Calculated properties

When a neutral Ba vacancy (site 1 of 2) in Ba3ScTi2O9 (P-3m1) (30-atom cell) is calculated with r²SCAN+D3(BJ)-ATM, the electronic density of states near the Fermi level (within about 0.4 eV) is 0.307 states/eV per atom and the largest atomic spin magnetic moment is 0.803 Bohr magnetons. We ran DFT-r2SCAN on ScTa₂Ru (Immm, no. 71) and found that its lattice parameter along the a axis is 3.200 angstrom, its cell parameter along the b axis is 4.524 angstrom, its cell length c is 9.614 angstrom, its crystal density is 12.12 g/cm3, its mean nearest-neighbour distance is 2.753 angstrom and its minimum interatomic distance is 2.747 angstrom. We ran DFT-r2SCAN on the (110) surface of BaCoTaO5 (C2/c) (10.6 Å film) and found that its ionization potential is 4.40 eV. We ran rVV10 on Y4AuAg3 (P4/mmm) and found that its electronic density of states near the Fermi level (within about 0.4 eV) is 0.814 states/eV per atom. We ran DFT-r2SCAN on the (110) surface of V2MoSi (Ama2) (9.6 Å film) and found that its work function φ is 4.10 eV. When a neutral Si-site vacancy in ZnMnSiO₅ (P-1, no. 2) (32-atom cell) is calculated with WC (remark: not the ground state), the calculated largest energy gap near the Fermi level is 0.379 eV and the calculated electronic gap between occupied and empty levels is 0.000 eV. When the (100) surface of AuIn6Bi2 (P2/m) (13.4 Å film) is calculated with MS1, the electronic density of states near the Fermi level (within about 0.2 eV) is 0.429 states/eV per atom. When GaAlPSb (Cm, no. 8) is calculated with MACE-MPA-0 (machine-learned potential), the ΘD (elastic) is 322.5 K. When a neutral Pd-site vacancy (site 3 of 4) in VPd₉Zn₂ (P4/mmm, no. 123) (48-atom cell) is calculated with BEEF-vdW, the electronic density of states near the Fermi level (within about 0.4 eV) is 0.893 states/eV per atom. When a neutral Mo-site vacancy (14-fold site) in Nb₃WMo₄ (P4/mmm, no. 123) (32-atom cell, from the pure elements) is calculated with PET-OMat-S (machine-learned potential), the defect formation enthalpy ΔHf is 3.40 eV. When Sr at the Ba position (next to 6 Ba, 3 Pt and 4 Si) in Ba₂PtSi (Amm2, no. 38) (1 in 16) is calculated with DFT-PBEsol, the substitutional energy is -0.01 eV. We ran DFT-HSE06 on the (010) surface of PdAuAg4 (C2/m) (6.1 Å film) (remark: doubtful) and found that its work function φ is 4.31 eV. When the (010) surface of Hf3NbCN2 (Imm2) (11.3 Å film) is calculated with DFT-PBEsol, the calculated electronic band gap is 0.00 eV. When a (100)-oriented slab of ScPd₂Cu (about 10 Å thick ({110} on the underlying tetragonal axes), with Ag for the outermost Cu) is calculated with DFT-r2SCAN, the work function φ is 3.93 eV. When the (110) surface of Sc3Ni2Ga (P4/mmm) (6.7 Å film) is calculated with DFT-HSE06 (remark: doubtful: it includes the strain energy of another functional's geometry), the surface formation energy is 1.35 J m-2. We ran HSEsol on LaPtBN (P4/nmm, no. 129) and found that its electronic density of states near the Fermi level (within about 0.4 eV) is 0.222 states/eV per atom. We ran DFT-PBEsol on a neutral Cu-site vacancy in La₂Ir₂Cu (C2/m, no. 12) (30-atom cell, from the pure elements) (remark: doubtful: it relaxed to a cell whose proportions differ from the given one's by over 8%) and found that its defect formation enthalpy ΔHf is 1.14 eV. When a neutral In interstitial in La14InSn (P4/mmm) (32-atom cell) is calculated with DFT-r2SCAN, the electronic density of states near the Fermi level (within about 0.4 eV) is 1.273 states/eV per atom. We ran DFT-PBEsol on a (11-20) slab of Y₃Sb₂Se (P-3m1, no. 164) (6.4 Å film) and found that its electronic density of states near the Fermi level (within about 0.2 eV) is 0.530 states/eV per atom. We ran DFT-r2SCAN on Si at the P position (site 4 of 6) in Ga₅Al₃P₆As₂ (Cm, no. 8) (1 in 12) and found that its calculated largest energy gap near the Fermi level is 1.494 eV and its calculated electronic gap between occupied and empty levels is 0.000 eV. When a (100) slab of MgHfBi (P4/nmm, no. 129) (4.3 Å film) is calculated with DFT-HSE06 (remark: doubtful: it includes the strain energy of another functional's geometry), the surface formation energy is 1.16 J m-2. When SrPt₂GaAl (I-4m2, no. 119) is calculated with DFT-PBEsol, the bulk modulus K is 103 GPa. When Pb at the Ga position (site 2 of 4) in In₂Ga₄P₅As (P3m1, no. 156) (25% Pb) is calculated with PBEsol+D3(BJ), the calculated electronic gap between occupied and empty levels is 0.000 eV. We ran DFT-PBEsol on Ir₂BiO₆ (P-31m, no. 162) (remark: not the ground state) and found that its bulk modulus K is 139 GPa. Experimentally, undoped GeO2 (rutile, P42/mnm) has a band gap of 4.68 eV. When Na substituting for Ge in rutile GeO2 (P42/mnm) (1 in 16) is calculated with DFT-HSE06, the calculated largest energy gap near the Fermi level is 2.148 eV, the calculated electronic gap between occupied and empty levels is 0.037 eV, the total spin moment ms of the cell is 3 Bohr magnetons and the largest atomic spin magnetic moment is 0.554 Bohr magnetons. When SrMg₅Y₄ (P4/mmm, no. 123) is calculated with DFT-HSE06, the electronic density of states near the Fermi level (within about 0.4 eV) is 0.794 states/eV per atom. We ran DFT-r2SCAN on a neutral S vacancy (site 1 of 2) in Cd3STe2 (P3m1) (48-atom cell, from the pure elements) and found that its defect formation enthalpy ΔHf is 2.84 eV. We ran DFT-r2SCAN on Rh₅Zn₄Si (P4/mmm, no. 123) and found that its volume per atom is 13.1 Å^3/atom. We ran DFT-PBEsol on a (0001) slab of Ca₃Sn (P6₃/mmc, no. 194) (8.3 Å film) and found that its surface formation energy is 0.72 J m-2. We ran DFT-PBEsol on Sb substituting for In in Pd3In (Pm-3m) (1 in 8) and found that its substitutional energy is -0.20 eV. When Rb at the Ba position in monoclinic Ba₂BiTaO₆ (1 in 8) is calculated with DFT (LDA) (remark: doubtful: it includes the strain energy of another functional's geometry), the substitutional energy is 3.41 eV. When a neutral Pt-site vacancy (site 1 of 4) in MnPt₉Sn₂ (P4/mmm, no. 123) (24-atom cell, from the pure elements) is calculated with r²SCAN+rVV10 (remark: doubtful: it includes the strain energy of another functional's geometry), the defect formation enthalpy ΔHf is 2.33 eV.